interstitial Sn in amorphous SiBCN containing 8% H, charge 0, mean over cells' lowest sites / DFT-r2SCAN (remark: this method missed its lab check; the glass is a bond-switching model; the guest binds to a flaw of the glass in some cells) / NN distance around Sn 2.20 Å
an extra Sn atom in amorphous Ta3N5, charge +3, mean over cells' lowest sites / DFT-r2SCAN (remark: this method missed its lab check; a learned potential made the glass; charge or spin leaves the guest in some cells) / NN distance around Sn 2.08 Å